Calculated properties

Q: What does HSE06-D3(BJ)//r²SCAN+rVV10 give for the reaction N-AlMe(OiPr)* + NH2 → N-Al(NH2)(OiPr)* + Me (ligand's substitution by a radical; following N-H* + AlMe2(OiPr) → N-AlMe(OiPr)* + CH4; the grafted Al is bonded to one N and one NH2 of the surface) on AlN(10-10) with Al-NH2 and N-H surface groups, one on each top Al and N atom (0.93 nm² surface cell) (remark: not checked against measurements)?
A: The binding energy before reaction (negative if bound) is -0.37 eV, the E(separated products) − E(separated reactants) is -1.16 eV, the reaction energy ΔE, separated reactants → adsorbed products (before desorption) is -1.40 eV and the desorption energy of the gas-phase product is 0.24 eV.

Q: What does PBEsol on HSE06 geometries give for a Si dangling bond (backed by two N and one O) with added O (charge 0; spin moment 1 μB; at the interface; nearest its centre are O at 0.8 Å, Si at 0.8 Å and N at 2.1 Å) in a stack of SiO2/Si3N4 interface (remark: atoms' shifts narrowly missed their lab check; one small model of the interface; a lower structure may be missing)?
A: The defect-induced N 1s BE shift in the initial-state approximation (one atom, 3.4 Å from the defect center) is 0.03 eV, the defect-induced O 1s BE shift in the initial-state approximation (one atom, 3.5 Å from the defect center) is -0.30 eV, the defect-induced Si 2p BE shift in the initial-state approximation (one atom, 3.8 Å from the defect center) is -0.03 eV, the defect-induced N 1s BE shift in the initial-state approximation (one atom, 4.2 Å from the defect center) is 0.02 eV and the defect-induced O 1s BE shift in the initial-state approximation (one atom, 4.3 Å from the defect center) is -0.21 eV.

Task: estimate the HSE06 on r²SCAN geometries result for heavily doped InGaZnO4 (R3m) in which 3.1×10²¹ bromine atoms per cm³ replace 6.25% of the oxygen atoms (Ga/Zn layer-ordered crystal, charge-neutral dopants repeated periodically, Ga_1Zn_3-coordinated site of symmetry 3m, cell at the pristine-host r2SCAN lattice, spin-orbit omitted) (remark: this method missed its lab check; the structure may be peculiar to so small a cell; the Fermi level is uncertain).
Answer: height of the Fermi level above the valence band top 4.739 eV and blue shift of the absorption edge 1.750 eV

Q: What does r²SCAN+rVV10 give for 4H-SiC(11-20), clean before adsorbing 14.9 Cl nm⁻² (1.07 nm² surface cell) (remark: a rebuilt layer, which a real surface needn't reach; this method missed its lab check on level shifts)?
A: The E_vac(modified) − E_vac(unmodified), each relative to the potential deep in the slab is 0.79 eV.

Q: What does r2SCAN give for a Si•(Si₂Ge) dangling bond near the HfO2/SiO2/Si0.75Ge0.25(001) interface with the Si0.75Ge0.25 held to the Si in-plane lattice (0.4 Å into the Si0.75Ge0.25 from interface 1, the upper (001) face of Si0.75Ge0.25 against SiO2, total charge 0, reaction: Si-H + H′2 → Si-H′ + HH′) (remark: one path at one site in one model; the same calculation in HSE06 missed its lab check)?
A: The ΔE = E_final − E_initial is 0.35 eV.

Q: What does HSE06 ΔSCF on r²SCAN+rVV10 geometries give for a surface O atom (bonded to 3 La, and to C of the adsorbate; 0.4 Å above the adsorbate-free surface's top heavy atom) beside intact adsorbed acetylacetone (enol) on unfunctionalized (0001) face of hexagonal La2O3 (θ = 0.83 nm⁻²) (remark: its lab check passed, but had no case like this; the substrate's O line converged slowly; at best metastable, as a reacted form is lower; a little less sure, as it converged slowly)?
A: The binding energy offset of the oxygen 1s photoemission peak from the substrate's own peak is 2.12 eV.

Q: What does r2SCAN give for a Zn atom (with a share of the trapped electrons; neighbours O at 1.98 and 1.99 Å; nearest metal In at 2.55 Å; 5.41 Å from the defect) at interstitial H (charge -1; as a hydroxyl; nearest metals Ga at 2.5 Å, In at 2.7 Å, Ga at 2.7 Å, In at 2.9 Å and Ga at 3.1 Å) in amorphous In-Ga-Zn-O (In:Ga:Zn = 3:1:1) (remark: such values missed their lab check; a learned potential made the glass; it may ionize in a larger cell; metals trap two of the electrons, and in HSE06 such forms are almost never as stable as charge +1; includes a lasting rearrangement of the glass)?
A: The nuclear quadrupole coupling constant C_Q of ⁶⁷Zn is 32.9 MHz and the η (EFG) is 0.14.

Q: What does r²SCAN on HSE06 geometries give for hafnium-site cobalt (CoHf) in hafnium zirconate (space group Pc) (polar orthorhombic phase, Hf and Zr in alternate (001) planes, charge -1, spin 2, about C1 symmetry, nucleus: Zr with 7 O at 2.00 to 2.29 Å, 3.54 Å from the atom with the most spin) (remark: hardly checked against measurements for such a metal; the isotropic part lacks core polarization; in a test radical the isotropic part was over 25% off the all-electron value)?
A: The ⁹¹Zr anisotropic hyperfine coupling constant b (A∥ = a + 2b) is -0.46 MHz.

Task: estimate the r2SCAN result for one impact of a neutral 25 eV Ar atom on Si(100)-(2×1) with 0.5 ML OH and 0.5 ML H, one of each on every dimer, OH on the same side of every dimer in the row (normal incidence, aimed 0.1 Å from the highest Si atom, on a line passing 0.97 Å from H 2.0 Å above the top and 0.73 Å from O 1.5 Å above the top, slab at 0 K) (remark: not checked against measurements; a longer run might end differently; one trajectory, not a mean).
Answer: energy of the relaxed post-impact slab and all outgoing species at rest, relative to the initial slab plus the isolated projectile 3.38 eV

Task: estimate the r²SCAN+rVV10//rev-vdW-DF2 result for the reaction Ti(N(CH3)2)2Cl2* → Ti(N(CH3)2)Cl2* + N(CH3)2* on Si-terminated C54-TiSi2(111) precovered with 13.9 H per nm² (surface cell area 1.36 nm²) (remark: the same calculation in rev-vdW-DF2 missed its lab check on clean surfaces' barriers; the surface itself rearranges; the layer rearranges into a higher form than its reference, and a lower one may exist; may include a further rebuilding of the surface; getting through the layer probably has a higher barrier).
Answer: E_a from the adsorbed reactant 0.18 eV and energy of the activated complex relative to the reactant in the gas phase -0.51 eV

Q: What does r2SCAN give for antipolar orthorhombic (Pbca) HfO2 with Y on 9.38% of the cation sites and P on 9.38% of the cation sites (stress-free, one quasi-random Hf26Y3P3O64 cell) (remark: not checked against measurements)?
A: The energy relative to the monoclinic phase is 64.5 meV per formula unit.

Task: estimate the RPBE result for hafnium(III) nitride (space group Fm-3m) ([110] tensile deformation with full transverse and shear relaxation) (remark: the same calculation in r2SCAN missed its lab check; in r2SCAN an instability sets in before the peak).
Answer: ideal tensile strength (ITS, first local maximum in true stress) 41.1 GPa

Q: What does r²SCAN+rVV10 on r²SCAN geometries give for the recoil ejection of HfCl3 from the surface of amorphous HfO2 with 6.7 OH per nm², then modified (added HCl: 5.0 per nm²) (HfCl3 with its shared ligands kicked outward normal to the surface, its Hf bonded to 4 surface O atoms and its Cl atoms making 1 bonds to surface Hf, Hf 1.85 Å under the uppermost atom, 1.19 nm², 0 K) (remark: not checked against measurements; a learned potential made the glass)?
A: The neutral HfCl3 removal energy at frozen geometry is 14.62 eV.

Q: What does r²SCAN+rVV10 give for polar orthorhombic (Pca21) Hf0.5Zr0.5O2 with Ho on 12.5% of the cation sites and compensating vacancies on 3.12% of the O sites (stress-free, one quasi-random Hf14Zr14Ho4O62 cell)?
A: The effective CN of O is 3.4 and the mean interatomic distance from O to its bonded neighbors is 2.144 Å.

Q: What does optB88-vdW//rev-vdW-DF2 give for dissociation of adsorbed Al(CH3CH(CH2)CH3)I into adsorbed Al(CH3CH(CH2)CH3) and an adsorbed I atom on Al-terminated D023-ZrAl3(110) (remark: the same calculation in rev-vdW-DF2 missed its lab check)?
A: The E_a from the adsorbed reactant is 0.03 eV.

Q: What does r2SCAN give for Fe at the Mo(110)/TiN(111) coincidence interface with Ti-terminated TiN (1 solute per 0.98 nm², 14:13 surface unit cell match, twist angle 0.8°, TiN strain 0.2% and -2.7%) (remark: not checked against measurements; an idealized interface, with no sites tried inside the TiN)?
A: The free-surface segregation energy of a solute from a substitutional site in bulk Mo to the Mo fracture surface (negative if bound) is -0.42 eV.

Q: What does LAK with a full core hole on r²SCAN geometries give for an O atom (neighbours Ga at 1.82 Å (which has 5 O), Ga at 1.97 Å (5 O), In at 2.09 Å (5 O)) in amorphous indium-gallium oxide (1:2 In:Ga) (sample 5, generated by quenching, no defect introduced, smeared by 1 eV, energy axis anchored to the peak position measured for ZnO) (remark: such values missed their lab check; a learned potential made the glass)?
A: The O K-edge absorption threshold (taken at a cross-section of 0.25 Mb) is 531.68 eV, the O K-edge XAS centroid (528–548 eV) is 539.12 eV, the position of the 1st of 2 absorption peaks at the O K edge is 536.1 eV and the O K-edge XAS peak position (peak 2 of 2) is 538.8 eV.

Task: estimate the HSE06 on r²SCAN geometries result for a Zn atom (bonded to 4 O; 2.35 Å from the defect) (the higher in coupling of 2 such) at interstitial H (charge -1; as a hydroxyl; nearest metals Zn at 2.3 Å, Zn at 2.3 Å, Zn at 2.6 Å, In at 2.6 Å and In at 2.6 Å) in amorphous indium-zinc oxide (1:5 In:Zn) (remark: such values missed their lab check; a learned potential made the glass; metals trap two of the electrons, and in HSE06 such forms are almost never as stable as charge +1; the sign means little, as η is near 1).
Answer: nuclear quadrupole coupling constant C_Q of ⁶⁷Zn -20.8 MHz

Q: What does HSE06 give for titanium-site nickel (NiTi) in rutile titanium(IV) oxide (space group P42/mnm) (total spin moment of 1 μB in the +1 charge state and 0 μB in the 0 charge state) (remark: one charge is never the lowest (negative U); the spin is unsure; the same atoms are lower as another defect; depends on the cell's size; from an extrapolated curve; such barriers missed their lab check, and real ones can be far lower)?
A: The Marcus-theory energy barrier to electron capture, initial charge +1 is 0.86 eV.

Task: estimate the r²SCAN with half a core hole result for an O atom (neighbours Zn at 1.83 Å (which has 3 O), Ga at 1.86 Å (4 O), Ga at 1.91 Å (4 O); 3.4 Å from the defect) at an O vacancy (charge +2; the missing O was bonded to 2 In and 2 Zn; nearest metals Zn at 1.8 Å, In at 2.3 Å, In at 2.3 Å, Zn at 2.8 Å and Ga at 3.3 Å) in amorphous In-Ga-Zn oxide (In:Ga:Zn = 1:1:2) (remark: such values missed their lab check; a learned potential made the glass).
Answer: shift in the O K-edge absorption threshold with respect to the same atom without the defect -0.05 eV and O K-edge absorption centroid shift relative to the same atom without the defect 0.64 eV

Q: What does ωB97X-D3(BJ) give for the reactant complex of the gas-phase abstraction MoH2(EtCp)2 + CH3 → MoH(EtCp)2 + CH4 (doublet)?
A: The ΔS with respect to the free reactants at 298 K and 1 bar is -105.4 J/(mol K), the Hirshfeld charge of the first reactant fragment is 0.00 e and the N_α − N_β on the first reactant fragment is 0.04.

Q: What does r2SCAN give for an H atom (neighbours Ga at 1.55 Å (which has 3 O), In at 2.19 Å (3 O); nearest O at 2.56 and 2.67 Å; H at 2.19 Å) at an O vacancy holding two H (charge 0; as two H on metals; the missing O was bonded to 1 In and 2 Ga; nearest metals In at 1.9 Å, Ga at 2.0 Å, Ga at 2.5 Å, Ga at 3.2 Å and Ga at 3.6 Å) in amorphous In-Ga-Zn-O (In:Ga:Zn = 2:3:1) (remark: such values missed their lab check, which had only other elements; a learned potential made the glass; includes a lasting rearrangement of the glass)?
A: The ²H quadrupolar coupling constant (C_Q) is 0.083 MHz and the η (EFG) is 0.15.

Task: estimate the r²SCAN+rVV10 result for the band of the antisymmetric C-H stretch of CH3 bonded to N (the higher in wavenumber of 2 such; 5 modes per cell) at the reacting site before the step O-Mo(NMe2)3* → O-MoH(NMe2)2* + MeN=CH2 (earlier: Mo(NMe2)4 binds at O-H and loses NMe2 as HNMe2) on (101) surface of α-cristobalite SiO2 with 4.9 Q³ silanols/nm² (cell area 1.6 nm²) (remark: not checked against measurements).
Answer: per-cell infrared absorption intensity for light polarized normal to the surface 5.4 km/mol

Task: estimate the PBE0-D3(BJ)//ωB97X-D3(BJ) result for gaseous SnCl4(PH3) (name: tetrachloro(phosphine)tin) (remark: not checked against measurements).
Answer: adiabatic electron affinity for forming the anion as weakly bound fragments 2.49 eV and VDE of the anionic complex of weakly interacting fragments 3.68 eV

Q: What does r²SCAN+rVV10 give for a shorted capacitor of polar (Pca21) ZrO2 (001) between Ti-ended TiN(111) electrodes (8 cation planes thick, rock-salt TiN strained to fit the film, abrupt single-domain model, polarization counted from cubic fluorite, with 1 O added for each outermost cation at its top interface, polarized away from the top interface) (remark: not checked against measurements; includes any change in the interface's reconstruction)?
A: The energy relative to the stoichiometric interface (O2 reference at 0 K, uncorrected) is -5.31 eV per O added.

Q: What does RPBE give for an isolated Al adatom on Ni(111) under 1.5% biaxial compressive strain (remark: not checked against measurements)?
A: The E_a for hopping along the fast-diffusion direction is 0.058 eV.

Q: What does ωB97X-D3(BJ) give for the transition state of the gas-phase ligand exchange NiH(tmeda)Cl + AlH3 → NiH2(tmeda) + AlH2Cl (singlet path, step 2 of 2; tmeda: tetramethylethylenediamine)?
A: The magnitude of the imaginary wavenumber is 242 cm^-1, the Ni–Al distance for the extra bond between the two reactants is 2.52 Å, the Ni–Al Mayer BO (additional inter-reactant bond) is 0.32 and the Hirshfeld charge of the first reactant fragment is 0.13 e.

Task: estimate the ωB97M-V//ωB97X-D3(BJ) result for the gas-phase dissociation TeMe(NEt2)⁻ (in loosely held pieces) → Te(NEt2)⁻ + CH3 (remark: not checked against measurements).
Answer: fragmentation energy at 0 K 0.80 eV

Q: What does r²SCAN+rVV10//rev-vdW-DF2 give for the reaction Rh(EtCp)(chd)* → Rh(cyclo[C(CHCH3)CHCHCHCH])(chd)* + H* on Rh(111) precovered with 7.6 CO per nm² (1.57 nm² cell, chd: 1,3-cyclohexadiene) (remark: the same calculation in rev-vdW-DF2 missed its lab check on clean surfaces' barriers; the slab's lower magnetic state isn't used)?
A: The E_a from the adsorbed reactant is 0.41 eV and the difference in gas-referenced transition-state energy between the covered and clean surfaces (covered − clean) is -0.68 eV.

Task: estimate the HSE06 on r²SCAN geometries result for the O atom (of those within 4 Å) whose 1s level changes most at an O vacancy (charge +2) in amorphous In-Ga-Zn-O (In:Ga:Zn = 2:1:3) (remark: such values missed their lab check; a learned potential made the glass; some sites include a lasting rearrangement of the glass).
Answer: ¹⁷O C_Q magnitude (mean of 30 sites) 2.94 MHz, ¹⁷O C_Q magnitude (min of 30 sites) 1.06 MHz, ¹⁷O NMR quadrupolar coupling magnitude abs(C_Q), highest of 30 sites 6.43 MHz, 1σ dispersion in the magnitude of C_Q (e²qQ/h) for ¹⁷O over 30 sites 1.42 MHz, mean absolute ¹⁷O NQCC (C_Q) for the 3 sites with a first coordination shell of 3 In and 1 Zn 2.10 MHz and size of the quadrupole coupling C_Q of ¹⁷O, mean over the 5 sites where it's bonded to 1 In, 1 Ga and 2 Zn 2.81 MHz

Q: What does r²SCAN molecular dynamics give for the recoil ejection of WCl from the surface of Cl/W(110) at a coverage of 3.5 atoms/nm² (kick along the outward normal to the group WCl as a whole with ligands that it shared with its neighbours, which has 10 W-W and 2 Cl-W bonds to the surface and whose W lies 1.91 Å below the highest atom, 0.85 nm² cell at 0 K) (remark: not checked against measurements)?
A: The outward E_kin of WCl after escape (estimate for 12.74 eV recoil) is 0.65 eV and the outward E_kin of WCl after escape (estimate for 15.52 eV recoil) is 3.59 eV.

Task: estimate the PBEsol result for a single Co adatom on Cu(111) with Sn in a quarter of its top layer (remark: the same calculation in r2SCAN+rVV10 missed its lab check on metal adatoms; the added element's arrangement is assumed).
Answer: adsorption energy referenced to the isolated gas-phase atom (negative if bound) -3.560 eV